Computed values

Task: estimate the HSEsol result for Zn2SiSe4 (I-42m).
Answer: magnetic moment 0.00 Bohr magnetons per atom

Task: estimate the r2SCAN+rVV10 result for ordered Ba0.5Sr0.5S (R-3m).
Answer: mean atomic volume 29.9 Å³/atom

Q: What does r2SCAN+U give for La2Ni2O5 (P4/mmm)?
A: The ρ is 7.05 g/cc and the E_hull (compound itself excluded from the hull) is 132 meV/atom.

Q: What does r²SCAN give for Fe4CoIr3 (Im-3m)?
A: The ρ is 13.52 g/cc, the E_hull (compound itself excluded from the hull) is 40 meV/atom, the cohesive energy of the solid is 5.76 eV per atom and the total DOS at the Fermi energy is 0.80 per eV per atom.

Q: What does r²SCAN give for CsTlHfF6 (P-3m1)?
A: The theoretical smallest direct gap is 6.25 eV.

Q: What does r²SCAN give for NaLaNbMoO6 (P2_1)?
A: The magnetic moment is 0.00 Bohr magnetons per atom.

Task: estimate the r²SCAN result for ZnWO4 (F-43m).
Answer: ρ 3.37 g/cc, E_hull (compound itself excluded from the hull) 83 meV/atom and cohesive energy of the solid 5.53 eV per atom
Measurements on ZnWO4 (P2/c) find a density of 7.87 g/cm³.

Q: What does r²SCAN give for NaCo3Ru4O12 (Im-3)?
A: The mean atomic volume is 10.1 Å³/atom.

Q: What does GGA-PBE give for IrPSe (Pca2_1)?
A: The mean atomic volume is 16.8 Å³/atom.

Task: estimate the r²SCAN result for CaYbAs (I4/mmm).
Answer: maximum on-site magnetic moment 0.06 μB, μ0M 0.01 T, absolute DOS spin polarization at EF 68 % and energetic preference for ferromagnetism over the lowest-lying alternative ordering 0.0 meV per magnetic atom

Q: What does r²SCAN give for Ba3In3Ge20 (Pm-3n)?
A: The magnetic moment is 0.00 Bohr magnetons per atom.

Q: What does PET-OMat corrected by r2SCAN give for rock-salt PrN (Fm-3m)?
A: The average linear CTE (300–1200 K, MD with a DFT-corrected MLIP) is 10.9 ×10⁻⁶ K⁻¹, the magnitude of the mean linear thermal expansion coefficient from 300 to 1200 K is 10.9 ×10⁻⁶ K⁻¹ and the α_max − α_min among the a, b and c axes (300 K to 1200 K, MD, DFT-corrected potential) is 0.0 ×10⁻⁶ K⁻¹.

Q: What does r²SCAN give for Pd5SnP (P4/mmm)?
A: The formation enthalpy is -0.55 eV per atom.

Q: What does r²SCAN give for CoNiB (Fmmm)?
A: The ρ is 8.28 g/cc, the E_hull (compound itself excluded from the hull) is 20 meV/atom, the cohesive energy of the solid is 5.41 eV per atom and the total DOS at the Fermi energy is 0.54 per eV per atom.

Q: What does r2SCAN+rVV10 give for KAuBr2 (I4/mcm)?
A: The formation enthalpy is -1.02 eV per atom.

Q: What does r²SCAN give for Sr2Ru3O10 (C2/m)?
A: The ρ is 5.32 g/cc, the E_hull (compound itself excluded from the hull) is 80 meV/atom and the cohesive energy of the solid is 5.04 eV per atom.